Computed values

compound & method & remark & substitutional zirconium energy relative to the most stable zirconium state there [eV] & relative energy of the substitutional Zr–vacancy pair on Al sites, referenced to the most stable Zr state there [eV] & excess energy of interstitial or interstitialcy Zr over the most favorable Zr state there [eV] \\
\hline
Zr diffusion along the Σ5 (210)[001] symmetric tilt grain boundary in fcc Al & r²SCAN & this method missed its lab check & 0.00 & 0.44 & 0.23 \\